Simulation summary

At the rev-vdW-DF2 level, BiTaS2 in P6_3/mmc, #194 shows a calculated band gap of 0.0 eV. According to r2SCAN meta-GGA, KBaHfTaO6 in P4/nmm, #129 has a calculated band gap of 1.9 eV. According to DD-r²SCANH with spin-orbit coupling, Li2CdBr4 in Cmmm, #65 has a calculated band gap of 5.6 eV. At the HSE06 hybrid DFT level, Li2BeF4 in Cmcm, #63 shows a calculated band gap of 10.6 eV. At the HSE06 hybrid DFT level, Cu9Sc5Se12 in Cm, #8 shows a calculated band gap of 0.8 eV. At the DD-RSH-CAM with spin-orbit coupling level, CaHgO2 in C2/m, #12 shows a calculated band gap of 5.4 eV. At the r2SCAN meta-GGA level, Na2PdH4 in P4_2/mnm, #136 shows a calculated band gap of 3.2 eV. At the HSE06 hybrid DFT level, CoBO3 in C2/c shows a calculated band gap of 3.5 eV.